{"compound": "reaction Ru(C6H6)(chd)* → Ru(chd)* + C6H6* on Ru(0001) precovered with 7.5 O per nm²", "system": "1.59 nm² cell, chd: 1,3-cyclohexadiene", "method": "harmonic transition-state theory on rev-vdW-DF2", "remark": "this method missed its lab check on clean surfaces' barriers; any barrier to entering the layer is left out; DFT didn't follow the whole path; the saddle is mainly another motion than the bond's breaking; may be too fast, as any rise to the separated fragments isn't counted", "log10 of the reactive sticking coefficient at 300 °C, neglecting site blocking by the layer": -3.3}
{"compound": "HBr* dissociation into Br* and H* on N-covered Mo(110) (8.0 N atoms nm⁻²)", "system": "simulation cell of 1.12 nm² in the surface plane", "method": "harmonic transition-state theory on r2SCAN+rVV10//rev-vdW-DF2", "remark": "the same calculation in rev-vdW-DF2 missed its lab check on clean surfaces' barriers; the layer rearranges into a higher form than its reference, and a lower one may exist; the barrier may be far too high, as the top wasn't joined to the reactant; any barrier to entering the layer is left out; no saddle, as the path falls straight to the products", "log10 of the reactive sticking coefficient at 300 °C, neglecting site blocking by the layer": -2.1}
{"compound": "reaction Al(CH3CH(CH2)CH3)3* → Al(CH3CH(CH2)CH3)2* + CH3CH(CH2)CH3* on Al-terminated θ-CuAl2(001) precovered with 15.9 Al per nm²", "system": "simulation cell of 1.83 nm² in the surface plane", "method": "harmonic transition-state theory on RPBE//rev-vdW-DF2", "remark": "the surface itself rearranges; no saddle was found on the path; may be too fast, as any rise to the separated fragments isn't counted", "log10 of the fraction of gas-phase collisions with the surface that lead to reaction at 300 °C": -8.6}
{"compound": "reaction Ir(EtCp)(cod)* → Ir(cyclo[C(CHCH3)CHCHCHCH])(cod)* + H* on Ir(111) precovered with 1.2 (EtCp) per nm²", "system": "1.61 nm² cell, cod: 1,5-cyclooctadiene", "method": "harmonic transition-state theory on optB88-vdW//rev-vdW-DF2", "remark": "the same calculation in rev-vdW-DF2 missed its lab check on clean surfaces' barriers; the barrier may be too high, as the path starts above the reactants' lowest state; any barrier to entering the layer is left out; may be too fast, as any rise to the separated fragments isn't counted", "log10 of the reactive sticking coefficient at 300 °C, neglecting site blocking by the layer": -0.4}
{"compound": "the reaction N2H4* → 2 NH2* on Rh(111) precovered with 4.0 NH per nm²", "system": "1.01 nm² cell", "method": "harmonic transition-state theory on r2SCAN+rVV10//rev-vdW-DF2", "remark": "the same calculation in rev-vdW-DF2 missed its lab check on clean surfaces' barriers; any barrier to entering the layer is left out; the slab's lower magnetic state isn't used", "log10 of the reactive sticking coefficient at 300 °C, neglecting site blocking by the layer": 0.0}
{"compound": "MoSi2(112) surface reaction SiH2I2* → SiHI2* + H* (tetragonal structure, Si-terminated slab, 16.9 at./nm² of preadsorbed Si)", "system": "simulation cell of 1.24 nm² in the surface plane", "method": "harmonic transition-state theory on rev-vdW-DF2", "remark": "this method missed its lab check on clean surfaces' barriers; the layer has a lower arrangement that the search missed; the surface itself rearranges; counts from the reactant's rearranged layer; a lower path, on which other bonds change too, may exist", "log10 of the fraction of gas-phase collisions with the surface that lead to reaction at 300 °C": -0.6}